Simulation summary

A surface Si atom (bonded to 3 Si, and to O of the adsorbate; 1.8 Å below the adsorbate-free surface's top heavy atom) beside reacted Ti(OMe)4 (turned into C4H12ClO4Ti (with Cl from the slab, on Si)) on Si(100)-(2×1) with the dangling bond of every dimer atom saturated by one Cl (adsorption density 0.85 nm⁻²) was studied in PBEsol ΔSCF on r²SCAN+rVV10 geometries (remark: its lab check passed, but had no case like this; other products may be lower), where its EB(Si 2p3/2) (adsorbate-free surface E_vac = 0, calibrated to one experimental line) equals 105.91 eV and its ΔEB(Si 2p3/2) relative to the substrate line equals 0.90 eV.
A surface Si atom (bonded to H, Si and Ge, and to O of the adsorbate; level with the adsorbate-free surface's top heavy atom) beside reacted tBuOH (split into C4H9O (on Si) and H (on Ge)) on hydrogen-passivated Si0.5Ge0.5(100)-2×1 surface (one H on each dimer atom) (adsorption density 0.82 nm⁻²) was studied in r²SCAN ΔSCF on r²SCAN+rVV10 geometries (remark: one random arrangement of the alloy; other products may be lower), where its EB(Si 2p3/2) (adsorbate-free surface E_vac = 0, calibrated to one experimental line) equals 104.86 eV, its ΔEB(Si 2p3/2) relative to the substrate line equals 0.90 eV, its Si 2p3/2 initial-state shift vs. the substrate line equals 0.29 eV and its final-state contribution to the Si 2p3/2 core-level shift relative to the substrate peak equals 0.61 eV.
A Si atom (bonded to 2 N and 2 C) of intact adsorbed SiMe2(NMe2)2 on bare m-HfO2(001) surface (adsorption density 0.95 nm⁻²) was studied in PBEsol ΔSCF on r²SCAN+rVV10 geometries (remark: its lab check passed, but had no case like this; the surface is metastable, as it has a lower form; a bond of the surface opens), where its EB(Si 2p3/2) (adsorbate-free surface E_vac = 0, calibrated to one experimental line) equals 106.71 eV.
Within HSE06 ΔSCF on r²SCAN+rVV10 geometries, a Si atom (bonded to 3 H and N) of intact adsorbed SiH3(NiPr2) on bare (0001) β-Si3N4 (adsorption density 0.67 nm⁻²) (remark: its lab check passed, but had no case like this; the surface is metastable, as it has a lower form; at best metastable, as a reacted form is lower) is found to have an EB(Si 2p3/2) (adsorbate-free surface E_vac = 0, calibrated to one experimental line) of 107.74 eV and a ΔEB(Si 2p3/2) relative to the substrate line of 0.93 eV.